Q: What does r2SCAN meta-GGA give for KBaBi (space group F-43m)?
A: The density is 4.361 g/cm³, the mean distance to the nearest neighbour is 3.626 Å, the lattice constant a is 8.373 Å and the mean distance from Bi to its 8 nearest neighbours is 3.626 Å.

Q: What does PET-OMat-S (machine-learned potential) give for MgCd2Sc6In3 (space group C2/m)?
A: The elastic Debye temperature is 269.0 K.

Task: estimate the HSE06+D3(BJ) result for GdAuSTe (space group R-3m).
Answer: largest spin moment on one atom 7.043 μB

Q: What does r2SCAN meta-GGA give for VRu3 (space group P63/mmc)?
A: The density of states within about 0.2 eV of the Fermi level is 1.329 states/eV per atom.